DFT results

crystal, space group, system, theory, electron affinity [eV]
YSO5H (100) surface, "P21/c, monoclinic", "outermost layer OH, subsurface O and O, from the bulk band edges", HSE06, 1.19
Ba3P2O (110) surface, "Pbam, orthorhombic", "outermost layer 2 Ba, subsurface P, from the bulk band edges", HSE06, 0.89
AlGaN2 (10-10) surface, "P3m1, trigonal", "outermost layer AlN, subsurface GaN, from the bulk band edges", HSE06, 2.31
MnK2S2 (110) surface, "Ibam, orthorhombic", "outermost layer K, subsurface S, from the bulk band edges", r²SCAN+rVV10, -0.35